Q: What does an independent-particle absorption spectrum (r²SCAN+rVV10, shifted to HSE06's gap) give for As2O3 [Fdd2] (gap: HSE06, wavelength: 589, thickness: 500)?
A: The Abbe number is 28.1.